DFT results

We ran rev-vdW-DF2//r²SCAN+rVV10 on the reaction tBuCOOH → O2CtBu* + H* (by O-H scission, opening one of the surface's Si-O bonds; tBuCOOH = pivalic acid) on methylated amorphous SiO2 (a model of SiOCH), with 2.8 Si-CH3 and 1.4 OH per nm² (1.45 nm² cell) (remark: r2SCAN+rVV10 missed its lab check on barriers; one patch of a glass that a learned potential made; the slab may have a lower form) and found that its reaction barrier from the adsorbed state is 1.10 eV and its apparent barrier (transition state vs. separated reactants) is 0.27 eV.

When the etch step (*Ge)SiCl3 → *GeCl + SiCl2(g) (SiCl2 leaving; once the site has reacted with 2 Cl2; Ge in place of two of the site's Si neighbours) on Si(100)-(2×1):Cl with one Cl on each dimer atom (1.18 nm² supercell) is calculated with HSE06-D3(BJ)//r²SCAN+rVV10 (remark: r2SCAN+rVV10 missed its lab check on barriers; includes the strain of a crowded layer), the activation energy is 1.31 eV, the reverse activation energy from the adsorbed products is 0.28 eV and the largest cumulative energy rise from any state to a later one on the reaction and desorption pathway is 1.39 eV.

When the reaction Hf(NEtMe)4 → C12H31HfN4* + H* (by C-H scission; Hf(NEtMe)4 = tetrakis(ethylmethylamido)hafnium) on bare W(110) (1.13 nm² cell) is calculated with rev-vdW-DF2//r²SCAN+rVV10 (remark: r2SCAN+rVV10 missed its lab check on barriers; crowded by its periodic images), the reaction barrier from the adsorbed state is 0.41 eV and the apparent barrier (transition state vs. separated reactants) is -2.83 eV.

We ran rev-vdW-DF2//r²SCAN+rVV10 on the reaction O-H* + WCl5 → O-WCl4* + HCl (first ligand exchange) on hydroxyl-covered α-Al2O3(0001) surface bearing 15.3 bridging OH groups nm⁻² (1.37 nm² supercell) (remark: r2SCAN+rVV10 missed its lab check on barriers; the saddle covers only part of the step) and found that its energy barrier measured from the adsorbed state is 0.13 eV, its apparent activation energy (TS relative to the separated reactants) is -1.25 eV and its max(Ej − Ei) over all states i and later states j of the reaction path, including the desorbed state is 0.85 eV.